Computed values

4H-SiC [P63mc], Li on C's site, on the 2a site with 4 Si neighbours at a mean 1.89 Å by DFT (r2SCAN) (remark: this charge state isn't settled) → Bader charge of the Li atom (defect charge +1) 0.80 e
amorphous ternary oxide containing indium and zinc in a mole ratio of 5 to 1, O atom (bonded to 4 In; 2.79 Å from the defect) at an O vacancy holding one H (charge +1; as H on metal; the missing O was bonded to 3 In and 1 Zn; nearest metals In at 2.0 Å, Zn at 2.5 Å, In at 2.6 Å, In at 2.8 Å and In at 3.0 Å) by HSE06 on r2SCAN geometries (remark: such values missed their lab check; a learned potential made the glass) → quadrupole coupling C_Q of ¹⁷O -0.84 MHz
loss of one I atom from adsorbed SiIN(CH3)2 to the surface, forming SiN(CH3)2* and I*, on Si-terminated MoSi2(112) in the tetragonal phase by optB88-vdW//rev-vdW-DF2 (remark: the same calculation in rev-vdW-DF2 missed its lab check) → activation barrier from the adsorbed reactant 0.15 eV
Cu substitutional at the Pt site of freestanding single-layer 1T-PtSe2 by rev-vdW-DF2 (remark: such values missed their lab check) → transition level above valence band (-1/-2) 2.01 eV, transition level below conduction band (-1/-2) -0.70 eV, transition level relative to the vacuum level (-1/-2) -3.85 eV
ZrCp(NMe2)3 adsorbed on TiN(111), with a full layer of NH in the places of the next N, intact molecule, surface coverage 0.68 nm^-2 by vdW-DF2 (remark: not checked against measurements; an idealized termination) → adsorption energy (negative if bound) -0.75 eV
TS of the addition channel leading to Mo(NH2O)(OH)Cl2 in the gas-phase reaction of MoO2Cl2 with NH3, singlet channel, step 2 out of 2 by ωB97X-D3(BJ) (remark: spin-contaminated) → magnitude of the imaginary frequency 1044 cm-1, total Hirshfeld charge on the first reactant's atoms -0.45 e, magnitude of the net spin population on the first reactant's atoms 0.03
amorphous ternary oxide containing indium and zinc in a mole ratio of 1 to 2, Zn atom (with a share of the trapped electrons; neighbours O at 1.92, 1.96 and 2.02 Å; nearest metal In at 2.67 Å; 1.98 Å from the defect) at an O vacancy (charge 0; the missing O was bonded to 2 In and 2 Zn; nearest metals In at 2.0 Å, Zn at 2.0 Å, Zn at 2.1 Å, In at 2.4 Å and Zn at 3.4 Å) by LAK ΔSCF on r2SCAN geometries (remark: not checked against measurements; a learned potential made the glass; it may ionize in a larger cell) → core-level Zn 2p binding-energy shift (relative to its element's mean in the defect-free film) -0.17 eV
Si(100)-(2×1) slab fully H-capped at the dimers, one H per dimer atom, etch step F2(g) → 2 F (together on a further Si), with the surface's Si-Si and Si-H parted (the first reaction of F2 near the Si-Si dimer bond of (*Si)2(*SiH)SiF), 1.18 nm² surface cell by RPBE//r2SCAN+rVV10 (remark: not checked against measurements; other bonds change too) → reaction energy (from the separated reactants to the product) -6.56 eV
Si(001)-(2×1)-H surface, reaction SiCl2(g) + H* → SiHCl2* (insertion in a surface bond) at a surface Ge atom next to Ge, 2.36 nm² surface cell by r2SCAN+rVV10 (remark: not checked against measurements) → activation barrier (from the adsorbed state) 0.58 eV, transition-state energy (relative to the separated reactants) -0.05 eV, reverse barrier 2.12 eV, overall barrier (largest rise from any state to a later one) 0.58 eV
dissociation of adsorbed SiHI2 into adsorbed SiI2 and H on Mo(111) by rev-vdW-DF2 (remark: not checked against measurements) → reaction energy (each species adsorbed separately) -0.42 eV
surface reaction SiHCH3* → SiCH3* + H* on the Ni-terminated δ-Ni2Si(100) surface (axes b < a < c) by r2SCAN+rVV10//rev-vdW-DF2 (remark: not checked against measurements) → reaction energy (each species adsorbed separately) 0.06 eV
amorphous Si3N4 with 4.3 NH2 and 4.3 NH per 100 Å² of surface, HfCl4 adsorbed on a full inhibitor layer of benzotriazole (bound by benzotriazole + NH2* → C6H4N3* + NH3; 3.4 per nm²), less one molecule per cell,, 1.16 nm² supercell by transition-state theory on rev-vdW-DF2//r2SCAN+rVV10 (remark: not checked against measurements; one patch of a glass that a learned potential made; the slab has a lower form; with estimated vibrations) → Arrhenius activation energy of molecular desorption (250 °C) 1.07 eV, log10 of the rate constant of molecular desorption in s⁻¹ (150 °C) 6.0, log10 of the rate constant of molecular desorption in s⁻¹ (250 °C) 8.5, log10 of the rate constant of molecular desorption in s⁻¹ (350 °C) 10.1